DFT results

Crystal  Space group  Functional  Remark  Result
monoclinic TiW2N3  #8  PBEsol  -  λ 0.419; average distance an electron travels between collisions at room temperature 6.626 nm
tetragonal RbClF  #139  PBEsol+D3(BJ)  without LO-TO splitting  top zone-centre optical mode 435 cm^-1